[DFT (r2SCAN)] Fe2Co7 [P-31m]: density of states within about 0.2 eV of the Fermi level = 0.615 states/eV per atom, spin polarisation near the Fermi level = -61.23 %, largest spin moment on one atom = 2.974 μB
[rVV10] rhombohedral C3H12GaN [R3m], at a pressure of 8 GPa: calculated band gap = 4.96 eV
[DFT-PBEsol] rhombohedral MgGa2S4 [R3m]: formation energy = -0.84 eV per atom
[CHGNet 0.3.0 (machine-learned potential)] B11 TiAu [P4/nmm], -1.6% uniaxial strain along [001] (remark: doubtful: it relaxed to a cell whose proportions differ from the given one's by over 8%): energy relative to the unstrained cell = 1.227 meV/atom, uniaxial stress, positive in tension = -1.436 GPa
[hybrid DFT (HSE06)] cubic Ag6Bi2SC4O16 [Fd-3] (remark: doubtful: it includes the strain energy of another functional's geometry): formation energy = -0.84 eV per atom
[optB88-vdW] rhombohedral Rh3Sn4 [R-3m]: volume = 19.9 Å³ per atom
[hybrid DFT (HSE06)] rhombohedral RaNiCl6 [R-3m], using the RaPdCl6 cell parameters: calculated band gap = 1.45 eV
[DFT (LDA)] tetragonal MgZn4STe4 [I-4m2]: electron effective mass = 0.10 electron masses
[hybrid DFT (HSE06)] cubic K3SbO4 [P-43n], -1.5% biaxial strain parallel to (001): density = 3.072 g/cm³, mean distance to the nearest neighbour = 2.175 Å, shortest distance from K to its first shell of neighbours = 2.655 Å, longest distance from K to its first shell of neighbours = 2.706 Å, strain normal to the (001) plane = 0.806 %
[LAK] monoclinic Ni2GeSi [P21/m], -1% biaxial strain parallel to (001): density of states within about 0.2 eV of the Fermi level = 0.275 states/eV per atom
[DFT (r2SCAN)] tetragonal CsBe4As3 [P4/mmm]: lattice constant a = 3.810 Å, lattice constant c = 10.41 Å, density = 4.325 g/cm³, mean distance to the nearest neighbour = 2.456 Å
[SevenNet-l3i5 (machine-learned potential)] L12 TiPd3, -1.2% biaxial strain parallel to (111): energy relative to the unstrained cell = 3.895 meV/atom, mean in-plane stress, positive in tension = -3.540 GPa
[DFT (r2SCAN)] MoCoSi4 [R-3m]: formation energy = -0.21 eV per atom
[DFT (r2SCAN)] tetragonal Mg2Zr2Mn [I4/mmm], uniaxial [110] strain of -2%: density of states within about 0.2 eV of the Fermi level = 0.674 states/eV per atom
[rev-vdW-DF2] rhombohedral Sb3Te4 [R-3m]: formation energy = -0.07 eV per atom
[DFT (r2SCAN)] monoclinic Y4SnTe4 [C2/m], +1.5% biaxial strain parallel to (100): volume = 33.8 Å³ per atom